r²SCAN+rVV10 gives the etch step (*N)2SiF2 + HF(g) + NH3(g) → (*N)SiF3 + *NH + NH3(g) (HF breaking the Si-N back bond, with NH3 as the proton's relay; once the site has reacted with 1 HF) on amorphous Si$_{3}$N$_{4}$ surface terminated with 4.3 NH$_{2}$ and 4.3 NH per nm² (Si site with initial bond lengths Si-F 1.59, 1.60 Å and Si-N 1.71, 1.73 Å, breaking the 1.71 Å bond, 1.16 nm² cell) (remark: this method missed its lab check on barriers; a lower path may exist; its edge-sharing tetrahedra may be unusually reactive; one patch of a glass that a learned potential made; one site of one small amorphous model; the surface is metastable, as it has a lower form) an activation barrier (from the adsorbed state) of 0.98 eV, a transition-state energy (relative to the separated reactants) of -0.37 eV and a reverse barrier (from the adsorbed products) of 0.91 eV.
r²SCAN + T-matrix and Boltzmann transport predicts that substitutional Cl on the P site in cubic InP (space group #216) (1×10²⁰ cm⁻³ neutral defects, chlorine relaxed off-site into a vacancy–interstitial-like configuration) (remark: this method missed its lab check; rough, as an atom is too loosely held to be harmonic) has a mean phonon-defect scattering rate from the mass change alone (0.5 THz) of 7.7e-05 ns⁻¹, a mean phonon-defect scattering rate from the mass change alone (1 THz) of 0.0016 ns⁻¹, a mean phonon-defect scattering rate from the mass change alone (1.5 THz) of 0.015 ns⁻¹, a mean phonon-defect scattering rate from the mass change alone (2 THz) of 0.069 ns⁻¹ and a mean phonon-defect scattering rate from the mass change alone (3 THz) of 0.041 ns⁻¹.
PBEsol on HSE06 geometries gives an As dangling bond (backed by one As, one Ga and one In) with O in place of the As (charge -2; 1.6 Å into the In0.5Ga0.5As from the interface; nearest its centre are O at 0.0 Å, Ga at 1.8 Å and In at 2.0 Å) in a stack of Al$_{2}$O$_{3}$-covered, arsenic-terminated In$_{0.5}$Ga$_{0.5}$As(001) (remark: atoms' shifts narrowly missed their lab check; one small model of the interface; the alloy is an ordered stand-in; includes a wider rearrangement of the stack) an initial-state O 1s binding-energy shift caused by the defect (one atom 4.3 Å from the defect's centre) of -0.37 eV, an initial-state Al 2p binding-energy shift caused by the defect (one atom 4.3 Å from the defect's centre) of -0.47 eV, an initial-state Ga 2p binding-energy shift caused by the defect (one atom 4.3 Å from the defect's centre) of -0.38 eV and an initial-state In 3d binding-energy shift caused by the defect (one atom 4.4 Å from the defect's centre) of -0.22 eV.
r²SCAN ΔSCF predicts that an O atom (neighbours Ga at 1.81 Å (which has 4 O), Ga at 1.87 Å (4 O), Zn at 2.05 Å (5 O); 3.09 Å from the defect) at an O vacancy holding one H (charge +1; as H on metal; the missing O was bonded to 3 Ga; nearest metals Ga at 1.7 Å, Ga at 2.1 Å, Ga at 3.0 Å, Ga at 3.0 Å and Zn at 3.1 Å) in amorphous Ga-Zn mixed oxide with a molar Ga-to-Zn ratio of 2:1 (remark: not checked against measurements; a learned potential made the glass; without the cell's charged background, about 0.2 eV higher per unit of positive charge) has a core-level O 1s binding-energy shift (relative to its element's mean in the defect-free film) of 0.74 eV.
PBEsol ΔSCF on r²SCAN+rVV10 geometries gives a surface O atom (bonded to Si, and to Fe of the adsorbate; accepting an H bond from O; 0.5 Å below the adsorbate-free surface's top heavy atom) beside the adsorbed product of the step O-Fe(C5H5)* + O3 → O-Fe(C5H5O3)* (earlier: FeCp2 binds at O-H and loses Cp as CpH) on hydroxylated α-cristobalite SiO$_{2}$(101) (single silanols, 4.9 OH/nm²) (coverage 0.61 × 10¹⁴ cm⁻²) (remark: its lab check passed, but had no case like this; the product may have lower forms; less sure, as electrons probably drifted into a level that the hole pulls down) a core-level O 1s binding energy (from the vacuum level of the adsorbate-free surface, calibrated to one measured line) of 536.37 eV and a core-level O 1s binding-energy shift (relative to the substrate's own line) of -1.58 eV.
harmonic transition-state theory on optB88-vdW//rev-vdW-DF2 gives the decomposition of surface-bound N$_{2}$H$_{4}$ to surface-bound NH$_{2}$NH and H on Ir(111) with 2.9 coadsorbed PF$_{3}$ per nm² (supercell area of 1.03 nm²) (remark: the same calculation in rev-vdW-DF2 missed its lab check on clean surfaces' barriers) a log10 of the forward rate constant in s⁻¹ (200 °C) of 5.8, a log10 of the forward rate constant in s⁻¹ (300 °C) of 7.0, a log10 of the forward rate constant in s⁻¹ (400 °C) of 7.8 and a log10 of the backward rate constant in s⁻¹ (300 °C, per site at unit coverages) of 4.8.
rev-vdW-DF2 gives ring adsorbate cyclo[C(CH$_{3}$)(SiI)CHCHCHCH] on ScSi(010) (Sc/Si-terminated, c < a < b) (remark: some starts fell apart, so it may be short-lived) a net Bader charge on the adsorbate of -1.71 e, a work function change on adsorption (one adsorbate per 1.16 nm²) of 0.72 eV and a highest harmonic wavenumber of the adsorbate of 3091 cm-1.
r2SCAN meta-GGA predicts that diffusion of the N vacancy along the Σ17 (410)[001] symmetric tilt grain boundary in rock-salt TiN (remark: not checked against measurements) has a segregation energy from the same defect in bulk TiN (negative if bound) of 0.09 eV.
r²SCAN on HSE06 geometries gives the Li–Mn complex (Li$_{\mathrm{i}}$–Mn$_{\mathrm{Ga}}$) in wurtzite GaN (space group #186) (charge +1, spin 2, about C1 symmetry, nucleus: Ga with 4 N at 1.94 to 1.96 Å, 3.14 Å from the atom with the most spin) a quadrupole coupling eQVzz/h of ⁶⁹Ga of 6.90 MHz and a net spin on the atom (in its Voronoi cell) of 0.009 electrons.
ωB97M-V/SMD//B3LYP-D4 predicts that the Si–O cleavage reaction SiF$_{3}$–OHf(OH)$_{3}$ + F⁻ in water (hafnium silicate cluster model) (associative pathway, 3 additional explicit waters, etchant concentration 1 mol/L) (remark: this method missed its lab check; the change with temperature is unreliable; the metal has fewer neighbors than in many solids, so may react far more easily than its film; the metal may hold too few waters; forms with a further bridge, which can be much lower, were left out) has a Gibbs energy barrier at 80 °C (largest rise from the reactants or any minimum reached first) of 43.5 kJ/mol and a log10 of the Eyring rate per bond in s⁻¹ (80 °C, 1 mol/L of etchant) of 6.4.
DFT-LDA predicts that wurtzite ZnO with Na on 4.17% of the cation sites and Ga on 4.17% of the cation sites (stress-free, one quasi-random Zn44Na2Ga2O48 cell, uniform polarization reversal through the layered hexagonal structure) (remark: not checked against measurements) has a switching barrier of 108.9 meV per formula unit, an energy of the reversed state relative to the start, with the dopants left in place of 1.8 meV per formula unit and a spontaneous polarization (half the charge switched along c) of 87.4 μC/cm².
rev-vdW-DF2//r²SCAN+rVV10 predicts that a neutral P atom on N's site in clean InN(0001) surface with indium adatoms in a (2×2) arrangement (1.30 nm² supercell) (remark: r2SCAN+rVV10 missed its lab check; includes a rearrangement of the surface) has a segregation energy from the sixth atomic layer to the fourth atomic layer (negative if favourable) of -0.22 eV.
harmonic transition-state theory on r²SCAN+rVV10//rev-vdW-DF2 gives the reaction AlH2(dmap)* → AlH2* + dmap* on Al/Cu-terminated θ-CuAl2(101) (dmap: 1-dimethylamino-2-propoxide) (remark: the same calculation in rev-vdW-DF2 missed its lab check on barriers; the barrier may be far too high, as the path may not begin at the reactant's lowest pose; DFT didn't follow the whole path) a log10 of the backward rate constant in s⁻¹ (300 °C, per site at unit coverages) of 8.0 and a log10 of the reaction probability per collision from the gas (300 °C) of 0.0.
DD-PBE0 on HSE06 geometries predicts that Cu on Ga's site in zinc-blende GaP (space group F-43m) (charge -1, spin 1/2, about C1 symmetry, nucleus: Ga with 4 P at 2.34 to 2.37 Å, 3.87 Å from the atom with the most spin) has a net spin on the atom (in its Voronoi cell) of 0.001 electrons.
r2SCAN meta-GGA gives C at an interstitial site in sinoite (Si$_{2}$N$_{2}$O) (in the lowest-energy configuration along its migration path) (remark: a rival form or path lies close; not checked against measurements) a relaxation volume (charge -2, Fermi level at the valence band top) of 14.0 Å³ and a relaxation volume (charge -2, Fermi level at the conduction band bottom) of -7.3 Å³.
ωB97X-D3(BJ) predicts that the transition state of the gas-phase abstraction Nb(CH3O)5 + OH → Nb(CH3O)4(HCHO) + H2O (doublet path) has a C-H distance (breaking bond) of 1.22 Å, a C-H Mayer bond order (breaking bond) of 0.68, a O-H distance (forming bond) of 1.56 Å and a O-H Mayer bond order (forming bond) of 0.20.
ωB97M-V/SMD//B3LYP-D4 gives the oxidation of the Si-Si bond in the silicon cluster model Si(SiH$_{3}$)$_{3}$-SiH$_{3}$ by aqueous H$_{2}$O$_{2}$/NH$_{3}$ (+3 explicit H2O, [preassociated etchant] = 1 M, stepwise oxidation) (remark: this method missed its lab check; the vibrations don't confirm a saddle) an electronic energy of the first transition state relative to the separated reactants (Si-O forms) of -7.3 kJ/mol.
HSE06 ΔSCF on r²SCAN+rVV10 geometries gives a surface O atom (bonded to 2 Hf, and to Ge of the adsorbate; 0.1 Å above the adsorbate-free surface's top heavy atom) beside reacted GeCl4 (split into Cl3Ge (on Hf and O) and Cl (on Hf)) on clean ($\bar{1}$11)-oriented monoclinic HfO$_{2}$ surface (coverage 0.76 × 10¹⁴ cm⁻²) (remark: its lab check passed, but had no case like this; other products may be lower) a core-level O 1s binding energy (from the vacuum level of the adsorbate-free surface, calibrated to one measured line) of 536.81 eV and a core-level O 1s binding-energy shift (relative to the substrate's own line) of 1.32 eV.
r2SCAN meta-GGA predicts that Ga on Ti's site next to a vacancy of O in rutile TiO2 (space group P42/mnm) (charge +1) has a Bader charge of O (one atom 1.9 Å from the defect's centre) of -1.22 e, a Bader charge of O (mean over 2 atoms 2.1 Å from the defect's centre) of -1.19 e, a Bader charge of O (one atom 2.3 Å from the defect's centre) of -1.18 e, a Bader charge of Ti (one atom 2.6 Å from the defect's centre) of 2.28 e, a Bader charge of O (mean over 5 atoms 3.0 Å from the defect's centre) of -1.19 e and a Bader charge of Ti (one atom 3.1 Å from the defect's centre) of 2.28 e.
RPBE predicts that Be diffusion along the coincidence interface of Rh(111) with O-terminated α-quartz SiO$_{2}$(0001) (domain-matched at 13:4 surface unit cells, 13.9° twist, SiO$_{2}$ carrying strains of -1.5% and -1.5%) (remark: the same calculation in r2SCAN missed its lab check; an idealized interface) has an energy of the substitutional Be above the most stable state of Be there of 1.13 eV and an energy of the Be interstitial or interstitialcy above the most stable state of Be there of 0.00 eV.
r2SCAN meta-GGA gives an O atom (bonded to 4 Zn; 3.65 Å from the defect) at an O vacancy (charge +2; the missing O was bonded to 2 Ga and 2 Zn; nearest metals Ga at 2.1 Å, Zn at 2.2 Å, Zn at 2.4 Å, Ga at 2.4 Å and Zn at 3.2 Å) in amorphous In-Ga-Zn oxide (In:Ga:Zn = 2:1:3) (remark: not checked against measurements; a learned potential made the glass; without the cell's charged background, about 0.2 eV higher per unit of positive charge; with the core hole its sign may differ) an initial-state O 1s binding-energy shift (relative to its element's mean in the defect-free film) of -0.35 eV and an initial-state O 1s binding-energy shift (relative to the same atom without the defect) of -0.10 eV.
rev-vdW-DF2 predicts that ZrCpCl2 adsorbed on Al-terminated D023-ZrAl3(110) (remark: this method missed its lab check) has a formation energy (against Zr(s), CH4(g), HCl(g) and H2(g)) of 0.08 eV.
B2GP-PLYP-D3(BJ)//ωB97X-D3(BJ) predicts that the gas-phase dissociative ionization e⁻ + V(tBu)Cl3 → V(tBu)Cl2⁺ + Cl + 2 e⁻ (remark: not checked against measurements; spin-contaminated) has a thermochemical threshold energy at 0 K of 11.30 eV.
r²SCAN on HSE06 geometries gives C on N's site next to S on N's site in BN (space group F-43m) (charge +1, spin 1/2, about Cs symmetry, nucleus: B with 3 N at 1.54 to 1.55 Å and 1 C at 1.70 Å, 1.7 Å from the atom with the most spin) (remark: in a test radical the isotropic part was over 25% off the all-electron value) an isotropic ¹¹B hyperfine coupling a of 23.5 MHz and an axial ¹¹B hyperfine coupling b (A∥ = a + 2b) of 12.8 MHz.